Computed values

At the DFT-r2SCAN level, an O atom (bonded to 1 In, 1 Ga and 1 Zn; to 2 In, 1 Ga and 1 Zn without the defect; 3.77 Å from the defect) at interstitial H (charge -1; as a hydroxyl; nearest metals In at 2.4 Å, In at 2.7 Å, In at 2.7 Å, In at 3.0 Å and Ga at 3.2 Å) in amorphous phase of In-Ga-Zn-O with 3:1:1 cation stoichiometry (remark: such values missed their lab check; a learned potential made the glass; the structure isn't a minimum in HSE06; it may ionize in a larger cell; metals trap two of the electrons, and in HSE06 such forms are almost never as stable as charge +1; the sign means little, as η is near 1) shows a NQCC C_Q for ¹⁷O of -4.22 MHz and an EFG asymmetry parameter η of 0.97. According to RPBE//r²SCAN+rVV10, the reaction O(surface) + Cl2(g) → 2 Cl(surface) + 1/2 O2(g) on bare tetragonal SrTiO3(001), TiO2-ended, after 7.4 O per nm² were each replaced by 2 Cl (1.21 nm² supercell) (remark: not checked against measurements; a rebuilt layer, which a real surface needn't reach) has a mean energy of reaction for building up this coverage from zero of -0.47 eV. At the CCSD(T)//ωB97X-D3(BJ) level, the gas-phase dissociative ionization e⁻ + SbMe2(NEtMe) → SbMe(NEtMe) + CH3⁺ + 2 e⁻ (remark: not checked against measurements) shows a thermodynamic threshold energy at 0 K of 12.25 eV. According to rev-vdW-DF2 + harmonic transition-state theory, P in-diffusion at Ru(10-15) (stepped surface) (1.0 phosphorus atoms per square nanometre, from its most stable site on the surface to its most stable site 2.15 to 4.3 Å down) (remark: not checked against measurements; a lower route may have been missed) has a log₁₀ rate constant (s⁻¹) at 200 °C of -55.6, a log₁₀ rate constant (s⁻¹) at 300 °C of -43.8 and a log₁₀ rate constant (s⁻¹) at 400 °C of -35.5. At the ωB97M-V//ωB97X-D3(BJ) level, the product complex of the gas-phase ligand exchange AlHCl2 + AlH3 → AlH2Cl + AlH2Cl (2S+1 = 1) (remark: not checked against measurements) shows a H(298 K) − ΣH(free reactants, 298 K) of -119.6 kJ mol⁻¹. According to DFT-r2SCAN, a self-supporting film (orientation (111), thickness 1.12 nm) of AlRu (space group #221) (13-atomic-layer slab, Al termination on both surfaces, 300 K, current ∥ [10-1]) (remark: not checked against measurements) has a CRTA conductivity divided by the bulk value at identical τ of 0.219. According to DFT-r2SCAN, an O atom (bonded to 4 In; 3.24 Å from the defect) at an O vacancy (charge 0; the missing O was bonded to 4 In; nearest metals In at 1.9 Å, In at 2.1 Å, In at 2.3 Å, In at 2.8 Å and In at 3.9 Å) in amorphous In2O3 (a-In2O3) (remark: not checked against measurements; a learned potential made the glass; the structure isn't a minimum in HSE06; it may ionize in a larger cell; with the core hole its sign may differ) has an initial-state ΔBE(O 1s) vs. the O mean in the defect-free film of 0.14 eV and an O 1s binding energy shift in the initial-state approximation, relative to the same atom without the defect of -0.05 eV. According to DFT-r2SCAN, the Ag-Mg pair (Ag_Zn–Mg_Zn) in wurtzite ZnO (charge -1, atom: Ag with 4 O at 2.28 to 2.30 Å, part of the defect) has a QTAIM atomic charge of Ag in the ground state of 0.54 e. At the r²SCAN+rVV10 level, the reaction ZnEt* → Zn* + Et* (further dissociation; following ZnEt2 → ZnEt* + Et*; the grafted Zn is bonded to three Cu of the surface) on Cu(111) surface, no adsorbates or surface termination groups (0.88 nm² supercell) (remark: not checked against measurements; other bonds change too) shows a reaction energy (ΔE_rxn) of 0.68 eV. According to harmonic transition-state theory on optB88-vdW//rev-vdW-DF2, the reaction AlH3(N(CH3)3)* → AlH3* + N(CH3)3* on Al/Sc-terminated Al3Sc(111) precovered with 2.5 (MeCp) per nm² (supercell area of 2.03 nm²) (remark: the same calculation in rev-vdW-DF2 missed its lab check on clean surfaces' barriers; the surface itself rearranges; the layer rearranges into a higher form than its reference, and a lower one may exist; may include a further rebuilding of the surface; may be too fast, as any rise to the separated fragments isn't counted) has a log10 of the reactive sticking coefficient at 300 °C, neglecting site blocking by the layer of -1.1. At the PBEsol ΔSCF on r²SCAN+rVV10 geometries level, a C atom (bonded to 3 H and C) of intact adsorbed EtNH2 on bare Si(100) in the p(2×2) buckled-dimer reconstruction (adsorbed at a surface density of 0.85 × 10¹⁴ per cm²) (remark: not checked against measurements) shows a core-level C 1s binding-energy shift (relative to C bonded to 3 H and C in gaseous EtNH2) of 0.16 eV. At the RPBE on rescaled r²SCAN geometries level, a self-supporting film (orientation (112), thickness 0.66 nm) of NbP (space group #109) ([1-10] transport at 300 K, asymmetrically terminated film of 6 atomic planes, Nb-terminated top side decorated with ordered N adatoms at an areal density of 3.4 nm⁻²) (remark: not checked against measurements; functionals differ widely on its moments; very sensitive to the Fermi level) shows a width-normalised Sharvin conductance GSh/W of 2.10 G₀/nm, a ballistic conductance per unit area of 0.246 ×10¹⁵ S/m², a ballistic conductance per area normalized to the bulk value of 3.59, a CRTA conductivity divided by the bulk value at identical τ of 1.28 and a ballistic conductance ratio G/G_clean (same crystallographic direction) of 0.602. According to r²SCAN+rVV10, the reaction Si-O + H2S → Si-SH + H-O of one molecule with one Si-O bond in organosilicate glass (SiCOH) with 25% of the bridging O atoms replaced by CH2 (Si32C16O48H32 supercell) (attack at the Si of one SiO3C1 unit, 1.62 Å bond taken as typical, leaving O shared by 2 Si with a bridging angle of 133°) (remark: the glass is a bond-switching model; the attacked bond doesn't fully break) has a ΔZPE‡ relative to the separated gas molecule and glass host of 0.12 eV and a ZPVE contribution to the reaction energy ΔEr (w.r.t. the gas-phase reactant and guest-free glass) of 0.15 eV. At the r²SCAN+rVV10 level, the reaction O-H* + NiCp2 → O-Ni(C5H5)* + CpH (first ligand exchange) on hydroxylated m-HfO2(-111) with 2.3 terminal and 2.3 bridging OH groups per nm² (1.31 nm² supercell) (remark: a structure isn't fully relaxed) shows a length of the newly formed Ni-O bond in the product of 1.85 Å. At the HSE06 on r²SCAN+rVV10 geometries level, wurtzite-type AlN containing Si at 6.25% of cation sites and charge-balancing cation vacancies at 2.08% of cation sites (biaxially strained (+1%) (0001) film, single Al44Si3N48 SQS, coherent polarization reversal through the layered hexagonal phase) (remark: not checked against measurements) shows a polarization switching barrier of 335.1 meV per formula unit. At the HSE06 on r²SCAN geometries level, an O atom (bonded to 3 In and 1 Zn; 3.00 Å from the defect) at interstitial H (charge +1; as a hydroxyl; nearest metals Zn at 2.5 Å, In at 2.6 Å, In at 2.7 Å, Zn at 2.9 Å and In at 3.1 Å) in amorphous phase of In-Ga-Zn-O with 2:1:2 cation stoichiometry (remark: such values missed their lab check; a learned potential made the glass; the sign means little, as η is near 1) shows a NQCC C_Q for ¹⁷O of -3.36 MHz. At the rev-vdW-DF2 level, F absorbed interstitially just beneath the RhAl(110) surface with Al/Rh termination (fluorine overlayer of 10.6 atoms/nm² (8 per cell), most loosely bound atom at its most stable interstitial site 2.15–4.3 Å deep, others left adsorbed) (remark: the layer reconstructs the surface, and other reconstructions may be lower; metastable, as a structure with a displaced host atom lies over 1 eV lower) shows a frequency ν of the softest of the three localized F modes with the host held fixed of 220 cm-1, a middle of the three vibrational frequencies of F (host atoms fixed) of 246 cm-1 and a F local vibrational mode (LVM) frequency, highest of three, host frozen of 473 cm-1. At the RPBE + defect scattering theory level, the O-vacancy pair (O_i–V_Re) in ReAl6 (space group #63) (remark: not checked against measurements; only the initial slope, as a whole at.% may add far less; probably only metastable against splitting into two defects) shows a Δρ0,avg/c in the dilute limit of 142 μΩ cm per at.%. According to DFT-r2SCAN, Au on Mg's site in MgO (space group Fm-3m) (net spin 0 μB at charge +3 and 1 μB at charge +2) has a generalized coordinate change ΔQ, charge states +3/+2 of 1.46 amu^½ Å and a largest atom displacement on changing charge state, +3/+2 of 0.21 Å. According to r²SCAN+rVV10, a rutile cell of 16 TiO2 formula units in which 2 In and 1 Mo occupy Ti sites (lowest-energy configuration in the search, zero-stress geometry, symmetry P1, a ≤ b along the parent rutile axes) (remark: this method missed its lab check; the rutile cell can't hold a distortion that may lower it; undoped rutile TiO2 comes out much too soft) has a soft-mode frequency ωs in the a direction of 87 cm-1, a wavenumber of the soft transverse optical phonon polarised along b of 87 cm-1, a soft TO mode frequency for E ∥ c of 76 cm-1, a fractional soft-mode contribution to ε_ion along a of 0.11, a soft-mode dielectric strength normalised to the sum over all polar phonons (E ∥ b) of 0.10 and a ratio of the soft-mode dielectric strength to the ionic permittivity along c of 0.35. According to r²SCAN on HSE06 geometries, Ca on Al's site next to Ca on Al's site in alpha-Al2O3 (space group R-3c) (charge -1, spin 1/2, about C1 symmetry, nucleus: Al with 6 O at 1.82 to 1.97 Å, 1.92 Å from the atom with the most spin) (remark: the isotropic part lacks core polarization) has an isotropic hyperfine parameter a for ²⁷Al of -15.7 MHz and a ²⁷Al dipolar hyperfine coupling b (A∥ = a_iso + 2b) of 0.57 MHz. According to DFT-HSE06, the Be-Zn pair (Be_Al–Zn_Al) in 2H-AlN (charge -1, spin 1/2, about Cs symmetry, nucleus: N with 4 Al at 1.88 to 1.90 Å, 2.92 Å from the atom with the most spin, mean of 2 alike) has an isotropic hyperfine parameter A_iso of ¹⁴N of 2.27 MHz, a ¹⁴N anisotropic hyperfine constant b (A∥ = a + 2b) of 1.78 MHz, a ¹⁴N NQCC of 0.15 MHz, an EFG asymmetry parameter η of 0.29, a Voronoi spin population of the atom of 0.030 electrons and a s-projected spin magnetization within the atom's PAW sphere of 0.001 electrons. According to HSE06-D3(BJ)//r²SCAN+rVV10, the etch step (*O)2SiF2 + HF(g) + HF(g) → (*O)SiF3 + *OH + HF(g) (HF breaking the Si-O back bond, with a second HF as the proton's relay; once the site has reacted with 2 HF) on bare α-quartz SiO2(0001) closed by siloxane bridges (cell area 1.44 nm²) (remark: not checked against measurements; a better way to the gas may need less) has a desorption energy of the gas-phase product of 0.33 eV. According to r²SCAN+rVV10, rutile TiO2 with 3 substitutional B_Ti and 1 interstitial B in 16 formula units (most stable arrangement identified, P1 cell fully relaxed at 0 GPa) (remark: not checked against measurements; the rutile cell can't hold a distortion that may lower it) has a calculated electronic band gap of 2.38 eV.